Calculated properties

Compound, Space group, System, Functional, Remark, Result
CaVF5, C2/c, -, SCAN, -, maximum site-projected spin moment 1.825 μB
orthorhombic Ga2BN3(100) slab, "Imm2, No. 44", slab thickness = 5.9 Å, r²SCAN+rVV10, -, electron affinity χ 3.41 eV
monoclinic Pd3Ag2Sn, "P2/m, No. 10", -, r²SCAN+SOC, doubtful: it includes the strain energy of another functional's geometry, E_f -0.29 eV atom⁻¹
ZrTe2, C2/m, "(010) surface, 7.7 Å film", vdW-DF3-opt1, -, density of states N(E) averaged over approximately EF ± 0.2 eV 0.613 states/eV per atom
tetragonal Zr3Ti2Ag(110) slab, "P4/mmm, No. 123", slab thickness = 10.8 Å, DFT (r2SCAN), -, average nearest-neighbor distance ⟨dNN⟩ 2.904 Å; geometric slab thickness excluding atomic radii 8.817 Å; min. internuclear distance 2.816 Å
TiVO4, I41md, "N substituting for O (next to 1 Ti and 2 V), 1 in 24", DFT (r2SCAN), -, energy of substitution 3.41 eV
YAgSe2, P-3m1, "(11-20) surface, 12.1 Å film", MACE-MPA-0 (machine-learned potential), -, surface energy σ 0.57 J m-2
monoclinic ordered Cd0.4Hg0.6Te, "Cm, No. 8", "neutral Cd antisite on the Hg site (site 2 of 2), 30-atom simulation cell, with respect to the elemental phases", TM, doubtful: it includes the strain energy of another functional's geometry, ΔEf -0.54 eV
ilmenite NiTiO3, -, "La substitutional on Ti, substituted fraction x = 1/8", DFT (r2SCAN), not the ground state, energy of substitution 2.57 eV
tetragonal SrMnSi(100) slab, "P4/nmm, No. 129", slab thickness = 7.9 Å, DFT-PBEsol, -, density of states N(E) averaged over approximately EF ± 0.2 eV 0.587 states/eV per atom; spin polarization P close to the Fermi level 19.81 %; maximum site-projected spin moment 2.135 μB
Ti2NbB4, Immm, "(010) surface, 8.1 Å film", r²SCAN+SOC, -, calculated electronic band gap 0.00 eV
hexagonal Ta2CN(11-20) slab, "P-6m2, No. 187", slab thickness = 7.4 Å, DFT (LDA), -, work function φ 4.27 eV
orthorhombic Pt7Ag5, "Pmm2, No. 25", "Au substitutional on Pt (site 1 of 5), substituted fraction x = 1/21", DFT (r2SCAN), -, cell parameter a 2.781 Å; lattice constant b 8.451 Å; cell length c 8.175 Å; average of the 12 shortest interatomic distances from the doping site 2.851 Å; relative change in volume per atom 0.386 %
Ca6Sn2O, P-3m1, -, HISS, -, conduction-band effective mass 0.22 m_0
theta-Al2O3, "C2/m, No. 12", "Cd substitutional on Al (4-fold site), substituted fraction x = 1/16", DFT (LDA), -, total magnetic moment per cell 0.996 μB; maximum site-projected spin moment 0.228 μB
Pb2CoTeO6, C2/m, "neutral Pb vacancy, 30-atom cell", B1WC, -, calculated energy gap between occupied and unoccupied states 0.823 eV; total magnetic moment per cell 11 μB; maximum site-projected spin moment 2.989 μB